initially bare Mo(100), then modified (added F: 15.2 per nm²), recoil ejection of F from the surface, kick along the outward normal to the F atom, which has 2 F-Mo bonds to the surface and is outermost, 0.79 nm² cell at 0 K, one trajectory after a recoil of 4.841 eV | r²SCAN molecular dynamics | atomic-sphere-projected spin magnetic moment of the fluorine at 7.97 fs into the trajectory 0.00 Bohr magnetons | atomic-sphere-projected spin magnetic moment of the fluorine at 17.63 fs into the trajectory 0.00 Bohr magnetons | atomic-sphere-projected spin magnetic moment of the fluorine at 28.24 fs into the trajectory 0.00 Bohr magnetons | atomic-sphere-projected spin magnetic moment of the fluorine at 45.9 fs into the trajectory 0.46 Bohr magnetons | atomic-sphere-projected spin magnetic moment of the fluorine at 72.05 fs into the trajectory 0.60 Bohr magnetons
hydroxylated α-Al2O3(0001), with 15.3 bridging OH per nm², then modified (added HF: 0.7 per nm²), recoil ejection of F from the surface, kick along the outward normal to the F atom, which has 2 F-Al bonds to the surface and lies 3.22 Å below the highest atom, 1.37 nm² cell at 0 K, one trajectory after a recoil of 9.583 eV | r²SCAN molecular dynamics | atomic-sphere-projected spin magnetic moment of the fluorine at 46.32 fs into the trajectory 0.00 Bohr magnetons | atomic-sphere-projected spin magnetic moment of the fluorine at 53.54 fs into the trajectory 0.00 Bohr magnetons